orthorhombic HfAgNiCu (Pmmm), in the HfRhNiCu lattice / LDA (VWN) / density of states within about 0.2 eV of the Fermi energy: 1.173 states/eV per atom / mean magnitude of the group velocity on the Fermi surface: 2.661 10⁵ m/s / maximum atom-resolved spin moment: 0.000 μ_B
rhombohedral Mn<sub>3</sub>ZnS<sub>2</sub>Te<sub>2</sub> (R3m), in the Cd<sub>3</sub>ZnS<sub>2</sub>Te<sub>2</sub> lattice / N12 / density of states within about 0.2 eV of the Fermi energy: 0.466 states/eV per atom / spin polarisation in the vicinity of the Fermi level: -71.31 % / maximum atom-resolved spin moment: 4.345 μ_B
tetragonal FeCuZn<sub>6</sub> (P4/mmm) / PBEsol+SOC (remark: not the ground state) / density of states within about 0.2 eV of the Fermi energy: 0.499 states/eV per atom / maximum atom-resolved spin moment: 2.009 μ_B / largest magnitude of the atomic orbital moment μ<sub>L</sub>: 0.067 μ_B
tetragonal ScPd<sub>5</sub>Al<sub>4</sub> (P4/mmm) / DFT-HSE06 / density of states within about 0.2 eV of the Fermi energy: 0.337 states/eV per atom
Mg2PtAl (P63/mmc) / DFT-HSE06 / density of states within about 0.2 eV of the Fermi energy: 0.238 states/eV per atom
rhombohedral ordered Sn<sub>0.4</sub>Si<sub>0.2</sub>Ge<sub>0.4</sub> (R3m), under an applied pressure of 2 GPa / rev-vdW-DF2 / density of states within about 0.2 eV of the Fermi energy: 0.118 states/eV per atom
tetragonal VIr<sub>2</sub>Zn (P4/mmm), ε<sub>biax</sub> = +2% in the (001) plane / vdW-DF-C09 / density of states within about 0.2 eV of the Fermi energy: 0.801 states/eV per atom / mean magnitude of the group velocity on the Fermi surface: 4.481 10⁵ m/s
trigonal TiReSSe<sub>3</sub> (P3m1) / DFT-r2SCAN / density of states within about 0.2 eV of the Fermi energy: 0.557 states/eV per atom / spin polarisation in the vicinity of the Fermi level: 63.61 % / maximum atom-resolved spin moment: 0.847 μ_B